Simulation summary

| Crystal | Space group | Method | Formation energy [eV/atom] | experimental value |
|---|---|---|---|---|
| BaNb2V2O11 | No. 166 | DFT-r2SCAN | -2.89 | - |
| Lu2Ni2Sn | No. 127 | DFT-r2SCAN | -0.58 | - |
| Cs3MnS4 | No. 174 | r2SCAN+rVV10 | -1.12 | - |
| Li2TiGeO5 | P4/nmm | r2SCAN+rVV10 | -2.57 | - |
| α-chromia | - | PBE+U | -2.34 | formation enthalpy = -1128.4 kJ/mol (hexagonal, 298 K) |
| CsPtAg | No. 194 | DFT-r2SCAN | 0.15 | - |
| β-antimony tetroxide | No. 15 | DFT-r2SCAN | -1.49 | Sb2O4 (cervantite, Pna21): formation enthalpy = -907.5 kJ/mol, or -1.568 eV/atom (298.15 K) |
| open-framework silicon (Si24) | - | LAK | 0.12 | - |
| ThIrSi3 | I4mm | DFT-r2SCAN | -0.86 | - |
| lutetium hydroxide | No. 176 | DFT-r2SCAN | -2.07 | - |
| SrSiB2O6 | Cc | DFT-PBE | -2.66 | - |
| ScIrGe | No. 62 | DFT-r2SCAN | -1.03 | - |